{"formula": "Ru at the [1-10]-tilt Σ11 (113) symmetric grain boundary in fcc Rh", "case": "replacing Rh, 8.35 solute atoms per nm²", "xc": "DFT-r2SCAN", "remark": "the solute's site lies off the boundary plane", "shortest Ru-Rh distance [Å]": 2.63, "shortest Ru-Ru distance [Å]": 2.69, "Bader charge of the Ru solute [e]": 0.19, "expansion normal to the boundary, relative to the clean one [Å]": -0.02}